DFT results

bare 2×2 adatom–rest-atom reconstructed (111) face of Si, surface Si atom (bonded to 3 Si, and to C of the adsorbate; 1.1 Å below the adsorbate-free surface's top heavy atom) beside reacted AlMe3 (split into C2H6Al (on Si) and CH3 (on Si)), adsorption density 0.65 nm⁻² / r2SCAN+rVV10 (remark: the real surface's full reconstruction is left out; other products may be lower) / shortest Si–Si bond 2.37 Å / length of the longest silicon–silicon bond 2.39 Å / length of the Si-C bond to the adsorbed species 1.89 Å